W2Ta3 (I4/mmm, tetragonal), molybdenum at the tungsten position, site fraction 1/10; r2SCAN; lattice parameter a: 3.240 Å; unit-cell edge length c: 16.23 Å; average of the 8 shortest interatomic distances from the doping site: 2.783 Å; relative variation of the volume per atom: -0.082 %
CuY2Ca (P4/mmm, tetragonal), lithium at the copper position, site fraction 1/8; r2SCAN+SOC (remark: doubtful: it includes the strain energy of another functional's geometry); substitutional energy: 0.77 eV